Calculated properties

- rhombohedral ordered LiTa0.25Nb0.75O3 [R3, #146]: HSE06 hybrid DFT volume 10.5 Å³/atom
- hexagonal Hf5OsGe3 [P63/mcm, #193]: DFT (PBEsol) volume 18.2 Å³/atom
- tetragonal Sr3Ag10S2F4 [I4/mmm, #139]: r2SCAN meta-GGA volume 17.8 Å³/atom
- orthorhombic WBO4 [Amm2, #38]: r2SCAN+U volume 9.7 Å³/atom